Computed values

ordered RhGa0.5Al0.5 (Fm-3m, cubic), (211) surface plane | r2SCAN | E_vac − EF: 4.51 eV
yttrium carbide (Y6C5) (C2/m, monoclinic), (001) surface plane | r2SCAN+rVV10 | E_vac − EF: 3.57 eV
magnesium zirconium nitride (Mg3Zr4N7) (C2/m, monoclinic), (010) surface plane | r2SCAN | E_vac − EF: 2.37 eV
Nb3HC2O (P-3m1, trigonal), (0001) surface plane | r2SCAN | E_vac − EF: 5.50 eV